| Compound | Symmetry | Functional | Total magnetic moment per atom [μB per atom] |
|---|---|---|---|
| PtPdNi6 | Pmm2, #25 | DFT-PBEsol | 0.59 |